First-principles data

Anti-site disordering in CoSi in P2₁3 (order parameter η = 0.90 (η = 1 ordered, η = 0 random), parallel initial spins, ions fixed, isotropic average, Mott two-current model (channel conductivities added)) was studied in LDA + Kubo-Greenwood on PBEsol geometries (remark: not checked against measurements; spin mixing could raise it; unreliable and perhaps mostly an artifact, as the method gives even the perfect crystal a sizable resistivity; the host has few or slow carriers, so it may be off severalfold), where its residual resistivity equals 331 μΩ cm.
A random distribution of Ge on the Rh sublattice of Rh in Fm-3m (concentration of 5.8 per 100 host sites, no thermal vibrations, isotropic average) was studied in LDA + Kubo-Greenwood on PBEsol geometries, where its residual resistivity equals 21.1 μΩ cm and its residual resistivity per defect concentration equals 3.7 μΩ cm per % of sites.
Randomly placed Zr atoms on Ti sites in TiSi2 in Fddd (11.9 per 100 lattice sites, or 36% of the Ti sites, atoms at rest, averaged over directions) was studied in LDA + Kubo-Greenwood on PBEsol geometries (remark: the extrapolation to zero broadening is over 20% unsure; may be somewhat high, as the method gives the perfect crystal a resistivity too), where its residual resistivity equals 4.5 μΩ cm and its residual resistivity per defect concentration equals 0.38 μΩ cm per % of sites.
A random distribution of interstitial oxygen in Ni₂Al₃ in P-3m1 (12.0 per 100 lattice sites, begun near sites of Ni, with those atoms pushed between the sites instead, atoms at rest, averaged over directions) was studied in PBEsol + Kubo-Greenwood (remark: not checked against measurements; not fully relaxed), where its residual resistivity equals 150 μΩ cm and its residual resistivity per defect concentration equals 12 μΩ cm per % of sites.